Computed values

CsHgBrI2 [P21/m], (010) surface, 16.8 Å film by GGA-PBEsol => γ_surf 0.1 J/m²
(100)-oriented MgGa2SiN4 surface [No. 121], 11.4 Å film by N12 (remark: doubtful: it includes the strain energy of another functional's geometry) => γ_surf 3.3 J/m²